{"compound": "surface reaction CH2CHCCH2(ads) + O(ads) → CH2CHCCH(ads) + OH(ads) on Rh(211)", "method": "harmonic transition-state theory on rev-vdW-DF2", "remark": "this method missed its lab check on barriers", "log10(kf/s⁻¹) at 200 °C, per site at unit coverages": 4.0, "log10(kf/s⁻¹) at 300 °C, per site at unit coverages": 5.5, "log10(kf/s⁻¹) at 400 °C, per site at unit coverages": 6.6, "log₁₀(k_−1/s⁻¹), reverse step, per site with θ = 1 for each reacting adsorbate, T = 300 °C": 0.1}